Calculated properties

| Compound | Space group | System | Theory | Remark | Result |
|---|---|---|---|---|---|
| Ti5Se4 | I4/m | Hf substitutional on Ti (7-fold site), 1 out of 15 | DFT-PBEsol | - | DOS near E_F (about ±0.4 eV) 0.732 states/eV per atom |
| W6Ni7 | R-3m | (10-11) slab, 12.1 Å thick film | DFT-r2SCAN | - | work function 4.59 eV |
| Cs2CdGeTe4 | I-42m | - | TM | doubtful: it includes the strain energy of another functional's geometry | ΔE_f -0.64 eV atom⁻¹ |
| Hf2CoNiSi2 | R3m | neutral Co vacancy, 24-atom supercell, elemental reference states | DFT-r2SCAN | - | defect formation energy 0.36 eV |